Calculated properties

Formula	Case	Functional	Remark	Shortest bond length Si-Ni [Å]	Longest bond length Si-Ni [Å]	Bond length Si-Si [Å]	Bond length Si-Mo (to the adsorbate) [Å]
bare NiSi(010), in the setting Pnma, whose b is the shortest axis	surface Si atom (bonded to 4 Ni and Si, and to Mo of the adsorbate; level with the adsorbate-free surface's top heavy atom) beside reacted Mo(CO)6 (split into C5MoO5 (on Ni and Si) and CO (on Ni)), coverage 0.89 per nm²	r2SCAN+rVV10	the thin slab distorts; the surface is metastable, as it has a lower form; other products may be lower	2.27	2.39	2.46	2.59